reaction Ir(hfac)(CO)2* → Ir(CO)2* + hfac* on Ir(111) precovered with 1.2 hfac per nm², 1.61 nm² cell, hfac: hexafluoroacetylacetonate by RPBE//rev-vdW-DF2 (remark: the barrier may be too high, as the path starts above the reactants' lowest state; DFT didn't follow the whole path) -> transition-state energy relative to the adsorbed reactant 2.85 eV, TS energy vs. gas-phase reactant 2.36 eV
reaction Co(tmeda)* → Co(CH3N(CH2)CH2CH2N(CH3)CH3)* + H* on Co/Si-terminated CoSi2(110), tmeda: tetramethylethylenediamine by rev-vdW-DF2 (remark: this method missed its lab check) -> transition-state energy relative to the adsorbed reactant 1.18 eV
the reaction HCOOH* → HCO* + OH* on Mo(321) precovered with 1.2 C6H6 per nm², 1.67 nm² cell by optB88-vdW//rev-vdW-DF2 (remark: the same calculation in rev-vdW-DF2 missed its lab check on clean surfaces' barriers) -> transition-state energy relative to the adsorbed reactant 0.18 eV, reverse Ea relative to isolated adsorbed products 1.91 eV
conversion of adsorbed NH3 to adsorbed NH2 plus adsorbed hydrogen on Ru(0001) covered beforehand by 1.3 hfac per nm², 1.59 nm² cell, hfac: hexafluoroacetylacetonate by optB88-vdW//rev-vdW-DF2 (remark: the same calculation in rev-vdW-DF2 missed its lab check on clean surfaces' barriers) -> transition-state energy relative to the adsorbed reactant 1.58 eV, reverse Ea relative to isolated adsorbed products 1.29 eV
Rh(CH2CHCH2)3* dissociation to Rh(CH2CHCH2)2* + CH2CHCH2* on CH2CHCH2-precovered Rh(111) (3.2 CH2CHCH2 nm⁻²), simulation cell of 1.57 nm² in the surface plane by optB88-vdW//rev-vdW-DF2 (remark: the same calculation in rev-vdW-DF2 missed its lab check on clean surfaces' barriers; only an estimate, as no saddle converged) -> transition-state energy relative to the adsorbed reactant 1.15 eV, TS energy vs. gas-phase reactant 0.54 eV
surface dissociation step Hf(NH)I3* + * → Hf(NH)I2* + I* on Hf/N-terminated HfN(100) by optB88-vdW//rev-vdW-DF2 (remark: the same calculation in rev-vdW-DF2 missed its lab check) -> transition-state energy relative to the adsorbed reactant 0.60 eV
adsorbed Si2H6 → adsorbed SiH3SiH2 + adsorbed H on Co/Si-terminated CoSi(100) bearing 0.6 iPr-dad ligands per nm², 1.56 nm² cell, iPr-dad: 1,4-diisopropyl-1,4-diazabutadiene by RPBE//rev-vdW-DF2 (remark: it may split as it lands) -> transition-state energy relative to the adsorbed reactant 0.32 eV
reaction Zr(CH3)Cp2* → Zr(CH3)(Cp)* + (Cp)* on Al-terminated D023-ZrAl3(110) by RPBE//rev-vdW-DF2 (remark: the barrier may be far too high, as the path may not begin at the reactant's lowest pose) -> transition-state energy relative to the adsorbed reactant 0.98 eV
reaction Hf(CH3)Cp2* → Hf(CH3)(Cp)* + (Cp)* on Si-terminated HfSi(210) (axes b < c < a) by r2SCAN+rVV10//rev-vdW-DF2 (remark: the same calculation in rev-vdW-DF2 missed its lab check) -> transition-state energy relative to the adsorbed reactant 0.31 eV
the reaction CH3CCHCCH3* → CH3CCHCCH2* + H* on Al-terminated NiAl(100) by optB88-vdW//rev-vdW-DF2 (remark: the same calculation in rev-vdW-DF2 missed its lab check) -> transition-state energy relative to the adsorbed reactant 1.20 eV
the reaction Pt(cod)* → Pt(cyclo[CH2CH2CHCHCH2CHCHCH])* + H* on Pt(111), cod: 1,5-cyclooctadiene by optB88-vdW//rev-vdW-DF2 (remark: the same calculation in rev-vdW-DF2 missed its lab check) -> transition-state energy relative to the adsorbed reactant 1.16 eV
the reaction CH3CHCH3* → CH3CCH3* + H* on Al/Cu-terminated η2-CuAl(001) (axes b < c < a) by RPBE//rev-vdW-DF2 -> transition-state energy relative to the adsorbed reactant 1.62 eV